Calculated properties

barium yttrium tantalate in C2/m; r²SCAN; mean atomic volume 15.1 Å³/atom
AgCuF3 in I4/mmm; HSE06; computed direct band gap 2.73 eV